Calculated properties

When Ba6Ta2O11 (Cm) is calculated with r2SCAN, the net moment is 0.00 μB/atom.

We ran r2SCAN on Y2MgCu2 (P4/mbm) and found that its net moment is 0.00 μB/atom.

We ran r²SCAN+rVV10 on MgInCl3 (R-3) and found that its net moment is 0.00 μB/atom.

We ran r2SCAN on Na3Mg2Al2F13 (Cm) and found that its net moment is 0.00 μB/atom.

When YNi2P2 (P4/nmm) is calculated with PBEsol, the net moment is 0.00 μB/atom.

When AuSe (Fmmm) is calculated with vdW-DF-cx, the net moment is 0.00 μB/atom.

When PbSb2O6-type SrSb2O6 (P-31m) is calculated with r2SCAN, the net moment is 0.00 μB/atom.

We ran r2SCAN on Pt4PbP6 (C2/c) and found that its net moment is 0.00 μB/atom.

We ran r2SCAN on Na7AuSc6O14 (P-1) and found that its net moment is 0.00 μB/atom.

We ran r2SCAN on Th3Rh (Pnma) and found that its net moment is 0.00 μB/atom.

We ran r2SCAN on FeSnSb (Fmmm) and found that its net moment is 0.80 μB/atom.

When CsCuSc2O4 (P-6m2) is calculated with r²SCAN+rVV10, the net moment is 0.00 μB/atom.

When Ba3MgAl8 (R-3m) is calculated with r2SCAN, the net moment is 0.00 μB/atom.

When antiperovskite Ni3CdC (Pm-3m) is calculated with PBEsol, the net moment is 0.00 μB/atom.

We ran r2SCAN on La3CNF2 (P21/m) and found that its net moment is 0.00 μB/atom.

When LiCu2I3 (Imm2) is calculated with r²SCAN+rVV10, the net moment is 0.00 μB/atom.

When Ba2CeNiO6 (Fm-3m) is calculated with r²SCAN+U, the net moment is 0.00 μB/atom.

When NdRhIn5 (P4/mmm) is calculated with r2SCAN (remark: 4f moments left out), the net moment is 0.00 μB/atom.

We ran r2SCAN on SrIrGa (P4/nmm) and found that its net moment is 0.00 μB/atom.

We ran r²SCAN+rVV10 on RaCuN (Cmcm) and found that its net moment is 0.00 μB/atom.

We ran r²SCAN+rVV10 on BaYI5 (P21/m) and found that its net moment is 0.00 μB/atom.

We ran r²SCAN+rVV10 on BaSnI (P-3m1) and found that its net moment is 0.00 μB/atom.

We ran r²SCAN+rVV10 on fluorite-type PtSn2 (Fm-3m) and found that its net moment is 0.00 μB/atom.

We ran r²SCAN+rVV10 on Sr2InN (Cmcm) and found that its net moment is 0.00 μB/atom.

We ran r2SCAN on LaLuSe2S (P21/m) and found that its net moment is 0.00 μB/atom.

When Zr3Pt2P4 (P-3m1) is calculated with r2SCAN, the net moment is 0.00 μB/atom.

We ran rev-vdW-DF2 on Na2PbZn3Cl12 (P-31m) and found that its net moment is 0.00 μB/atom.

When LaIrAl4Si2 (P4/mmm) is calculated with r2SCAN, the net moment is 0.00 μB/atom.

When Sc2Pd2Pb (P4/mbm) is calculated with PBEsol, the net moment is 0.00 μB/atom.

We ran r2SCAN on Na3VO4 (I-43m) and found that its net moment is 0.00 μB/atom.

When Zr2ReTc (Fm-3m) is calculated with r²SCAN+rVV10, the net moment is 0.00 μB/atom.

We ran rev-vdW-DF2 on CaTiCl6 (R-3) and found that its net moment is 0.00 μB/atom.